GGA-PBE gives LiGe (space group I41/a) a formation energy of -0.28 eV per atom.

r²SCAN gives CaCu5-type Co5La (space group P6/mmm) (remark: doubtful: it includes the strain energy of another functional's geometry) a formation energy of 0.04 eV per atom.